According to r²SCAN+D3(BJ), a sheet of Mo2S2SeTe (space group Pm) (3 layers) has a mean distance to the closest neighbouring atom of 2.471 Å, a z<sub>max</sub> − z<sub>min</sub> of the atomic positions of 16.77 Å and an average interlayer spacing of 6.623 Å.
According to r2SCAN, a (110) slab of Sc<sub>6</sub>Se<sub>5</sub> (space group C2/m) (10.8 Å thin film) has a mean distance to the closest neighbouring atom of 2.623 Å, a separation of the film's two opposite outermost atomic planes of 9.494 Å and a separation of the closest pair of atoms of 2.537 Å.
According to HSE06, a (100) slab of Li<sub>2</sub>ZnSiS<sub>4</sub> (space group I-4) (8.3 Å thin film) has a mean distance to the closest neighbouring atom of 2.202 Å, a separation of the film's two opposite outermost atomic planes of 8.310 Å and a separation of the closest pair of atoms of 2.077 Å.
According to r2SCAN, a (11-20) slab of La<sub>2</sub>PtAl (space group R3m) (13.6 Å thin film) has a mean distance to the closest neighbouring atom of 2.801 Å, a separation of the film's two opposite outermost atomic planes of 11.76 Å and a separation of the closest pair of atoms of 2.524 Å.